Simulation summary

When TlMo3Te3 in P63/m is calculated with r2SCAN+rVV10, the occupation n_6s per Tl atom is 1.9, the centroid of the occupied Tl 6s PDOS (EF = 0) is -5.91 eV, the occupation n_6p per Tl atom is 1.1, the occupation n_4d per Mo atom is 5.2, the centroid of the occupied Mo 4d PDOS (EF = 0) is -3.07 eV and the occupation n_5s per Te atom is 1.7.

When orthorhombic La3NSb in Cmmm is calculated with r2SCAN+rVV10, the occupation n_5d per La atom is 2.0, the centroid of the occupied La 5d PDOS (EF = 0) is -2.17 eV, the occupation n_4f per La atom is 0.2, the centroid of the occupied La 4f PDOS (EF = 0) is -2.07 eV, the occupation n_5s per Sb atom is 1.5 and the centroid of the occupied Sb 5s PDOS (EF = 0) is -9.49 eV.